Calculated properties

Within PET-OMat-S (machine-learned potential), Ca3FeN3 (Cmcm) is found to have a volume of 15.4 Å³ per atom.

BaSrRhH₅ (#44) (-2.4% uniaxial strain along [100]) was studied in hybrid DFT (HSE06), where its volume equals 14.8 Å³ per atom.